First-principles data

Task: estimate the HSE06@PBE result for Al4Te2SeS (P3m1).
Answer: computed Eg 1.50 eV

Task: estimate the TPSS result for a two-dimensional structure of silicon (Si).
Answer: computed Eg 0.00 eV